DFT results

When the barium thallium oxide Ba7Tl3O2 (Cmmm) is calculated with DFT (r2SCAN), the E_f is -1.2 eV/atom.